[HSE06] In2BiO2 in Fmmm: density of states N(E) averaged over approximately EF ± 0.4 eV = 0.247 states/eV per atom
[r²SCAN] MoInO4 in I4_1md: density of states N(E) averaged over approximately EF ± 0.4 eV = 0.279 states/eV per atom, DOS spin polarization near EF = 92.94 %, highest Γ-point phonon frequency of the simulation cell = 732.0 1/cm, highest spin moment of any atom = 0.653 μB